{"compound": "Pr2Zr2O7", "space_group": "Fd-3m", "method": "DFT-HSE06", "remark": "4f levels left out", "calculated direct band gap [eV]": 5.39, "calculated E_g (with SOC) [eV]": 5.34}